Al on C's site next to Be on C's site in C in Fd-3m (charge +1, spin 1, about C3v symmetry, nucleus: C with 4 C at 1.53 to 1.54 Å, 2.42 Å from the atom with the most spin, mean of 6 alike) was studied in DD-PBE0 on HSE06 geometries, where its isotropic ¹³C hyperfine coupling a equals 6.66 MHz, its axial ¹³C hyperfine coupling b (A∥ = a + 2b) equals 2.35 MHz and its net spin on the atom (in its Voronoi cell) equals 0.032 electrons. Within PBEsol on HSE06 geometries, Ni_Si in 3C-carborundum in F-43m (3C polytype, charge 0, spin 1, about Cs symmetry, nucleus: C with 4 Si at 1.88 to 1.89 Å, 4.76 Å from the atom with the most spin, mean of 4 alike) is found to have an isotropic ¹³C hyperfine coupling a of 6.52 MHz, an axial ¹³C hyperfine coupling b (A∥ = a + 2b) of 1.41 MHz and a net spin on the atom (in its Voronoi cell) of 0.026 electrons.